Simulation summary

With optB88-vdW//rev-vdW-DF2, we obtain for CH3OH(ads) → CH3O(ads) + H(ads) on MeCp-covered Ir(111) (1.9 MeCp/nm²) (cell cross-section 1.61 nm^2) (remark: the same calculation in rev-vdW-DF2 missed its lab check on clean surfaces' barriers) an activation energy (E_a) relative to the adsorbed reactant state of 0.67 eV and a reverse barrier referenced to the products adsorbed separately of 0.59 eV.
With r²SCAN ΔSCF on r²SCAN+rVV10 geometries, we obtain for a Cl atom (in AlCl2; bonded to Al) of the adsorbed product of the step AlCl3 → AlCl2* + Cl* on bare Pt(111) slab (coverage = 0.94/nm2) (remark: its lab check passed, but had no case like this; the program warned about the relaxation's electronic state; the product may have lower forms) a BE(Cl 2p3/2) relative to the Fermi edge with single-line experimental calibration of 198.18 eV.